We ran r2SCAN+rVV10 on 1T''-niobium ditelluride and found that its average self-force constant of Nb is 180 N/m and its average self-force constant of Te is 129 N/m.

When germanium difluoride (GeF2) (P212121) is calculated with r2SCAN+rVV10, the average self-force constant of Ge is 197 N/m and the average self-force constant of F is 90 N/m.

When K2PdH4 (I4/mmm) is calculated with r2SCAN meta-GGA, the average self-force constant of K is 30 N/m, the average self-force constant of Pd is 299 N/m and the average self-force constant of H is 77 N/m.

When V(CO3)2 (P21/c) is calculated with r2SCAN+U, the average self-force constant of V is 398 N/m, the average self-force constant of C is 846 N/m and the average self-force constant of O is 409 N/m.

We ran r2SCAN+rVV10 on Pb2Bi2Se5 (P-3m1) and found that its average self-force constant of Pb is 53 N/m, its average self-force constant of Bi is 81 N/m and its average self-force constant of Se is 68 N/m.

When Li8NbO6 (P-1) is calculated with r2SCAN meta-GGA, the average self-force constant of Li is 91 N/m, the average self-force constant of Nb is 406 N/m and the average self-force constant of O is 171 N/m.

We ran r2SCAN meta-GGA on PdSbSe (P213) and found that its average self-force constant of Pd is 125 N/m, its average self-force constant of Sb is 136 N/m and its average self-force constant of Se is 102 N/m.

We ran r2SCAN meta-GGA on ZnMnScS4 (Imma) and found that its average self-force constant of Zn is 90 N/m, its average self-force constant of Mn is 121 N/m, its average self-force constant of Sc is 136 N/m and its average self-force constant of S is 118 N/m.

We ran r2SCAN+U on MnPO4 (C2/c) and found that its average self-force constant of Mn is 323 N/m, its average self-force constant of P is 961 N/m and its average self-force constant of O is 347 N/m.

When Cu2ZnO4 (Fd-3m) is calculated with r2SCAN meta-GGA, the average self-force constant of Cu is 310 N/m, the average self-force constant of Zn is 165 N/m and the average self-force constant of O is 212 N/m.

We ran r2SCAN+rVV10 on Ag4Sn3Se8 (R-3m) and found that its average self-force constant of Ag is 55 N/m, its average self-force constant of Sn is 123 N/m and its average self-force constant of Se is 96 N/m.

When MgMnGe2O6 (C2/c) is calculated with r2SCAN+U, the average self-force constant of Mg is 165 N/m, the average self-force constant of Mn is 139 N/m, the average self-force constant of Ge is 575 N/m and the average self-force constant of O is 261 N/m.

When ZnInGaSe3S (P1) is calculated with r2SCAN+rVV10, the average self-force constant of Zn is 101 N/m, the average self-force constant of In is 151 N/m, the average self-force constant of Ga is 166 N/m, the average self-force constant of Se is 133 N/m and the average self-force constant of S is 139 N/m.

We ran r2SCAN+U on Lu2Co(SO4)2(TeO3)2 (P-1) and found that its average self-force constant of Lu is 231 N/m, its average self-force constant of Co is 192 N/m, its average self-force constant of Te is 490 N/m, its average self-force constant of S is 1233 N/m and its average self-force constant of O is 307 N/m.

When Li5Sn2 (R-3m) is calculated with r2SCAN meta-GGA, the average self-force constant of Li is 35 N/m and the average self-force constant of Sn is 76 N/m.

We ran r2SCAN meta-GGA on SrAlB3O7 (Cmme) and found that its average self-force constant of Sr is 136 N/m, its average self-force constant of Al is 338 N/m, its average self-force constant of B is 496 N/m and its average self-force constant of O is 376 N/m.

When B2 cesium auride is calculated with r2SCAN meta-GGA, the average self-force constant of Cs is 23 N/m and the average self-force constant of Au is 16 N/m.

We ran r2SCAN+rVV10 on Cs2Pt3S4 (Fmmm) and found that its average self-force constant of Cs is 28 N/m, its average self-force constant of Pt is 216 N/m and its average self-force constant of S is 156 N/m.

We ran r2SCAN+U on brownmillerite Ca2MnFeO5 and found that its average self-force constant of Ca is 125 N/m, its average self-force constant of Mn is 324 N/m, its average self-force constant of Fe is 344 N/m and its average self-force constant of O is 181 N/m.

We ran r2SCAN meta-GGA on CaRh2 (Fd-3m) and found that its average self-force constant of Ca is 87 N/m and its average self-force constant of Rh is 116 N/m.

We ran r2SCAN meta-GGA on ilmenite-type lithium metaarsenate and found that its average self-force constant of Li is 52 N/m, its average self-force constant of As is 612 N/m and its average self-force constant of O is 282 N/m.

We ran r2SCAN+rVV10 on La3CuSnSe7 (P63) and found that its average self-force constant of La is 101 N/m, its average self-force constant of Cu is 85 N/m, its average self-force constant of Sn is 206 N/m and its average self-force constant of Se is 104 N/m.

We ran r2SCAN meta-GGA on Na2BaTiO4 (I-42m) and found that its average self-force constant of Na is 80 N/m, its average self-force constant of Ba is 85 N/m, its average self-force constant of Ti is 572 N/m and its average self-force constant of O is 178 N/m.

We ran r2SCAN+U on NiAu2F8 (P21/c) and found that its average self-force constant of Ni is 209 N/m, its average self-force constant of Au is 558 N/m and its average self-force constant of F is 157 N/m.

We ran r2SCAN meta-GGA on Zn2HfO4 (C2/m) and found that its average self-force constant of Zn is 184 N/m, its average self-force constant of Hf is 342 N/m and its average self-force constant of O is 211 N/m.

We ran r2SCAN+U on pyroxene CaMnGe2O6 and found that its average self-force constant of Ca is 116 N/m, its average self-force constant of Mn is 148 N/m, its average self-force constant of Ge is 571 N/m and its average self-force constant of O is 246 N/m.

We ran r2SCAN meta-GGA on ScNiAl2 (Cmcm) and found that its average self-force constant of Sc is 111 N/m, its average self-force constant of Ni is 142 N/m and its average self-force constant of Al is 133 N/m.

We ran r2SCAN meta-GGA on ScMo2O7F (P2/c) and found that its average self-force constant of Sc is 224 N/m, its average self-force constant of Mo is 797 N/m, its average self-force constant of O is 268 N/m and its average self-force constant of F is 101 N/m.

When Ba2Zn2P2O (C2/m) is calculated with r2SCAN meta-GGA, the average self-force constant of Ba is 73 N/m, the average self-force constant of Zn is 97 N/m, the average self-force constant of P is 112 N/m and the average self-force constant of O is 82 N/m.

We ran r2SCAN+rVV10 on rock salt thulium bismuthide and found that its average self-force constant of Tm is 93 N/m and its average self-force constant of Bi is 111 N/m.

We ran r2SCAN+U on CrSnIrO6 (P42nm) and found that its average self-force constant of Cr is 337 N/m, its average self-force constant of Sn is 389 N/m, its average self-force constant of Ir is 695 N/m and its average self-force constant of O is 257 N/m.

We ran r2SCAN meta-GGA on BaBiO2Cl (Cmcm) and found that its average self-force constant of Ba is 96 N/m, its average self-force constant of Bi is 263 N/m, its average self-force constant of O is 149 N/m and its average self-force constant of Cl is 27 N/m.